Computed values

Task: estimate the ωB97M-V//r2SCAN+rVV10 result for the reaction O-H* + RuO4 → O-RuO3(OH)* at a full inhibitor layer of methanesulfonic acid (bound by MeSO3H + OH* → CH3SO3* + H2O; 3.4 per nm²), less one molecule per cell, on amorphous SiO2 with 4.1 OH per nm² (1.45 nm² cell) (remark: not checked against measurements; one patch of a glass that a learned potential made; the slab has a lower form).
Answer: transition-state level, with the zero of energy at the separated reactants 1.08 eV, activation barrier relative to the adsorbed state 1.66 eV and inhibitor-induced shift in transition-state energy (inhibited minus uninhibited surface, each at its best site) 0.11 eV

Q: What does LAK on r2SCAN geometries give for a Zn atom (neighbours O at 1.88, 1.92, 2.06 and 2.08 Å; nearest metal Zn at 3.03 Å; 2.51 Å from the defect) at interstitial H (charge +1; as a hydroxyl; nearest metals Zn at 2.5 Å, Ga at 2.5 Å, In at 2.6 Å, In at 3.4 Å and In at 3.4 Å) in glassy InGaZnO₄ (remark: such values missed their lab check; a learned potential made the glass)?
A: The nuclear quadrupole coupling constant C_Q of ⁶⁷Zn is -29.8 MHz and the ηQ is 0.56.

Task: estimate the RPBE//rev-vdW-DF2 result for the reaction Ru(chd)(CO)3* + O* → Ru(cyclo[CH2CHCHCHCHCH])(CO)3* + OH* on Ru(0001) (chd: 1,3-cyclohexadiene) (remark: this method puts whole depositions too far uphill).
Answer: ΔE_rxn (species adsorbed separately) 0.74 eV

Task: estimate the HSE06 result for phosphorus incorporated on the hafnium sublattice in monoclinic HfO₂ (charge 0, spin 1/2, about C1 symmetry, nucleus: O with 3 Hf at 2.06 to 2.16 Å, 2.76 Å from the atom with the most spin) (remark: this charge is never the stable one).
Answer: isotropic hyperfine interaction with the oxygen-17 nucleus -15.1 MHz, axial component of the ¹⁷O hyperfine tensor, (A∥ − A_iso)/2 -4.13 MHz, electric quadrupole interaction constant eQV_zz/h of O-17 -0.89 MHz, quadrupolar asymmetry parameter ηQ 0.30, net unpaired spin inside the atomic Voronoi polyhedron 0.030 electrons and net s-electron spin within the atom's projector augmented-wave sphere 0.002 electrons